Computed values

| Crystal | Case | Method | Remark | Result |
|---|---|---|---|---|
| GeSe$_2$ (amorphous) | reaction Se-Se + H2S → Se-SH + H-Se of one molecule with one Se-Se bond, at one 2.36 Å bond picked as typical, with the attacked Se bonded to 1 Se and 1 Ge, and the leaving Se to 1 Ge and 1 Se at an angle of 98° to the bond, with the molecule beside it, before it reacts | r2SCAN+rVV10 | a learned potential made the glass | Bader charge of the attacked Se -0.26 e; Bader charge of the leaving Se -0.24 e; Bader charge of the molecule's S 0.06 e; Bader charge of the transferred H -0.02 e |
| As$_2$Se$_3$ (amorphous) | reaction Se-Se + HCl → Se-Cl + H-Se of one molecule with one Se-Se bond, at one 2.36 Å bond picked for a low transition state, with the attacked Se bonded to 1 Se and 1 As, and the leaving Se to 1 Se and 1 As at an angle of 99° to the bond, before the molecule comes | r2SCAN+rVV10 | a learned potential made the glass | Bader charge of the attacked Se -0.18 e; Bader charge of the leaving Se -0.15 e |